Calculated properties

Within optB88-vdW//rev-vdW-DF2, the reaction RuF5* → RuF4* + F* on Ru(0001) precovered with 7.9 CO per nm² (1.02 nm² cell) (remark: the same calculation in rev-vdW-DF2 missed its lab check on clean surfaces' barriers) is found to have a barrier height from the adsorbed reactant to the transition state of 0.14 eV, an ETS − E(gas-phase reactant) of -3.39 eV and a transition-state energy relative to that on the clean surface, both referenced to the gas phase of 0.84 eV. the dissociation of adsorbed CH3CH2OH to adsorbed CH2CH2OH and H on Rh(111) with 1.9 preadsorbed acetylacetonate ligands per nm² (1.57 nm² cell, acac: acetylacetonate) was studied in r2SCAN+rVV10//rev-vdW-DF2 (remark: the same calculation in rev-vdW-DF2 missed its lab check on clean surfaces' barriers; the slab's lower magnetic state isn't used), where its barrier height from the adsorbed reactant to the transition state equals 0.68 eV and its ETS − E(separately adsorbed products) equals 0.75 eV. the reaction Ir(CH2CHCH2)3* → Ir(CH2CHCH2)2* + CH2CHCH2* on Ir(100) was studied in rev-vdW-DF2 (remark: this method missed its lab check), where its barrier height from the adsorbed reactant to the transition state equals 0.59 eV and its ETS − E(gas-phase reactant) equals -1.20 eV. Within r2SCAN+rVV10//rev-vdW-DF2, the reaction Mo((CH3)3CN)2(N(CH3)2)2* → Mo((CH3)3CN)2(CH3NCH2)(N(CH3)2)* + H* on Mo(321) precovered with 3.0 N(CH3)2 per nm² (A = 1.67 nm²) (remark: the same calculation in rev-vdW-DF2 missed its lab check on clean surfaces' barriers; the program warned about an electronic state; an adsorbed state may be short-lived; further bonds break past the saddle) is found to have a barrier height from the adsorbed reactant to the transition state of 0.38 eV.